Computed values

- SrCuBi (space group P63/mmc): PBEsol heat of formation -0.5 eV atom⁻¹
- Y2IrAuC (space group P4/mmm): LDA heat of formation -0.7 eV atom⁻¹
- AgGa3P2Se2 (space group P-4m2): r2SCAN heat of formation -0.5 eV atom⁻¹
- TaCuCo4 (space group F-43m): r2SCAN+rVV10 heat of formation 0.0 eV atom⁻¹
- Li3WO3F3 (space group R3): HSE06 heat of formation -2.6 eV atom⁻¹
- InAlO3 (space group R3c): r2SCAN heat of formation -2.5 eV atom⁻¹
- Hf3ScAg4 (space group I4mm): SOGGA11 heat of formation -0.1 eV atom⁻¹
- Pb2AlNbO6 (space group P4/mmm): HSE06 (remark: doubtful: it includes the strain energy of another functional's geometry) heat of formation -2.2 eV atom⁻¹
- La2Ir2Ag (space group Immm): SCAN (remark: doubtful: it includes the strain energy of another functional's geometry) heat of formation -0.6 eV atom⁻¹
- PbSnSeS (space group C2/m): HSE06 heat of formation -0.5 eV atom⁻¹
- CaZrBi2 (space group R-3m): PET-OMat-S (machine-learned potential) heat of formation -0.5 eV atom⁻¹
- B19 VPt: TM heat of formation -0.5 eV atom⁻¹
- ZrCuIn (space group P63mc): mBEEF heat of formation -0.4 eV atom⁻¹
- IrIn2 (space group P-62m): PET-MAD-S 1.6 (machine-learned potential) heat of formation -0.2 eV atom⁻¹
- HfTaSi2C4 (space group P3m1): LDA (remark: doubtful: it includes the strain energy of another functional's geometry) heat of formation -0.1 eV atom⁻¹
- Li2TlAsO4 (space group I-42m): RPA@r2SCAN heat of formation -1.8 eV atom⁻¹